According to HSE06, a substitutional boron impurity at the molybdenum site in 2H-MoSe2 (μi = μi(pure element) for every species) (remark: a lower state may be missing; a hybrid suits this metal reservoir poorly; not checked against measurements) has a defect formation energy with EF halfway between the VBM and CBM of 4.93 eV, an energetically most favorable charge state, Fermi level halfway between VBM and CBM of -1 e, a defect formation energy at the valence band maximum (q = 0) of 5.11 eV and a defect formation energy at the valence band maximum (q = -1) of 5.64 eV.
At the HSE06 on r2SCAN geometries level, an O atom (bonded to 2 Ga and 1 Zn; 2.78 Å from the defect) at an O vacancy (charge +2; the missing O was bonded to 3 Ga; nearest metals Ga at 2.0 Å, Ga at 2.2 Å, Ga at 2.4 Å, Zn at 3.1 Å and Ga at 3.1 Å) in amorphous gallium-zinc oxide (2:1 Ga:Zn) (remark: such values missed their lab check; a learned potential made the glass) shows a C_Q(¹⁷O) of 4.51 MHz.
According to r2SCAN, P21/c ZrO2 with 9.38% of the cations replaced by Cd, charge-balanced by O vacancies at 4.69% site concentration (0 GPa, Zr29Cd3O61 quasirandom supercell, single configuration) (remark: not checked against measurements) has a shortest lattice parameter of the pseudocubic cell of 5.182 Å, a median of the three pseudocubic lattice parameters of 5.197 Å and a largest pseudocubic lattice parameter of 5.341 Å.
At the rev-vdW-DF2 level, Ti(N(CH3)2)2(C2H4)Cl adsorbed on Al-terminated γ-TiAl(110) shows a nearest surface Al distance from adsorbate Ti of 2.72 Å, a minimum Ti(ads)-Ti(surf) bond distance of 3.00 Å, a nearest surface Al distance from adsorbate C of 2.31 Å, a nearest surface Al distance from adsorbate N of 1.93 Å, a nearest surface Al distance from adsorbate Cl of 2.40 Å and a largest Ti-C bond length inside the adsorbate of 2.33 Å.
According to r2SCAN+rVV10, the reaction [C2H5S]* + Ru(tmm)(CO)3 → [C2H5S]Ru(tmm)(CO)2* + CO (Ru(tmm)(CO)3 = tricarbonyl(trimethylenemethane)ruthenium) at a full inhibitor layer of ethanethiol (bound by EtSH → C2H5S* + ½ H2; 6.3 per nm²), less one molecule per cell, on bare Ru(0001) slab (surface cell area 1.57 nm²) (remark: not checked against measurements; other bonds change too; the top may be a constrained point on the way into the layer) has a ΔETS (vs. separated reactants) of 2.23 eV.
According to HSE06, a stack of HfO2 on In-terminated InP(001) (interface 2, the lower cation-terminated (001) face of InP against HfO2) (remark: one small model of the interface; this method missed its lab check) has a valence band discontinuity, Ev(InP) − Ev(amorphous HfO2) of 1.54 eV and a conduction band edge offset between InP and amorphous HfO2 (positive when the InP edge is lower) of 2.69 eV.
At the HSE06 on r2SCAN geometries level, an extra Tl atom in amorphous InGaZnO4 (Fermi level at mid-gap) (remark: not checked against measurements; a learned potential made the glass; the cell was lower at charge +2, which isn't counted) shows an equilibrium charge state of 3 e.
At the LDA level, perovskite-type CaZrO3 (SG Pnma, relaxed to σij = 0, pseudocubic a ≤ b ≤ c, one domain, 0 K, fixed strain) (remark: not checked against measurements) shows a dielectric constant along a between fields of ±1 MV/cm of 51.4, a polarization change ΔP along a under an applied field of 1 MV/cm of 4.46 μC/cm² and a stored energy density at 1 MV/cm along a of 2.21 J/cm³.